Calculations on WRu3 in Pm-3m with DFT-PBEsol yield an atomic volume of 13.9 Å³/atom. With DFT-r2SCAN, we obtain for Cu8Ga in I4/mmm a D_calc of 9.073 g/cm3, a nearest-neighbor distance averaged over all atoms of 2.526 Å, a unit cell dimension a of 7.623 Å, a c-axis length of 3.641 Å and an average distance from the Ga site to its 12 nearest neighbors of 2.564 Å. Calculations on AlCu11 in C2/m with DFT-PBEsol yield an elastic Debye temperature θD of 383.2 K. Calculations on a free-standing 2D crystal of HfSn2Te6 with DFT-r2SCAN yield an electron work function of 5.47 eV. With r2SCAN+SOC, we obtain for Hf4GaO8 in F-43m (-0.5% (001) biaxial strain) an average DOS within approximately ±0.4 eV of the Fermi level of 0.228 states/eV per atom, an energy relative to the unstrained structure of 0.285 meV atom⁻¹ and an average in-plane normal stress (+ tensile, − compressive) of -0.574 GPa. Calculations on SrCu2GeSb2 in P-3m1 with DFT-PBEsol yield an atomic volume of 21.8 Å³/atom. With DFT-HSE06, we obtain for SrCaMgH6 in P3m1 an atomic volume of 11.2 Å³/atom. Calculations on MgHf2Ni4Al in P-3m1 with r2SCAN+rVV10 (remark: doubtful: it includes the strain energy of another functional's geometry) yield an E_f of -0.46 eV atom⁻¹.